Simulation summary

Crystal & Space group & Functional & Remark & ΔH_mix relative to CaS (Fm-3m) and PbS (Fm-3m) [meV/atom] \\
\hline
Ca3PbS4 & Pm-3m & rev-vdW-DF2 & doubtful & 27.81 \\